1. Zn3Ca3Te2O12 garnet: HSE06 calculated Eg 4.23 eV
2. cubic AlLaCaSiO6 (F-43m, No. 216): TASK calculated Eg,dir^TASK − Eg,fund^TASK 0.00 eV
3. tetragonal titanium platinum silicide (TiPt5Si) (P4/mmm, No. 123), (112) surface: LDA surface energy 2.08 J m-2
4. hexagonal copper hafnium tantalum oxide (Cu3HfTa6O19) (P63/m, No. 176): r2SCAN crystallographic density Dx 8.49 g/cm³, energy relative to competing phases 33 meV/atom, cohesive energy 6.83 eV per atom, total DOS at the Fermi energy 0.17 per eV per atom
5. MgTiO2 (P63/mmc): a learned potential, on a structure that the potential relaxed and DFT didn't volume after relaxation with a machine-learning interatomic potential instead of DFT 9.26 Å3/atom, formation energy from a machine-learning potential on its own relaxed structure without DFT relaxation -2.894 eV per atom, ML-potential decomposition energy (negative if stable, structure relaxed by the potential and not by DFT) 49 meV/atom
6. cubic intermetallic Sc3MgCu4 (Im-3m, No. 229): r2SCAN crystallographic density Dx 5.17 g/cm³, energy relative to competing phases 45 meV/atom, cohesive energy 3.87 eV per atom, total DOS at the Fermi energy 0.67 per eV per atom
7. tetragonal zirconium oxide (Zr2O3) (P-4m2, No. 115): r2SCAN atomic volume 11.3 Å3/atom
8. ZrSiO (P4/nmm), (111) surface: r2SCAN work function Φ 3.13 eV
9. orthorhombic scandium cobalt germanide (Sc2CoGe6) (Amm2, No. 38), (001) surface: RPBE Ead of C using RPBE 2.73 eV, DFT-RPBE CH3 adsorption energy 0.68 eV, ΔE_C* − ΔE_CH3* from RPBE 2.05 eV
10. tetragonal intermetallic PdTl2 (I4/mcm, No. 140): r2SCAN shear elastic modulus 18 GPa, Young's modulus (Y) 49 GPa
11. tetragonal nickel boride (Ni5B3) (I4/mcm, No. 140), (105) surface, spin-restricted: r2SCAN surface energy 2.38 J m-2
12. cubic BiBO3 (211) (P213, No. 198): r2SCAN (remark: perhaps lowered by a distortion) surface energy 0.47 J m-2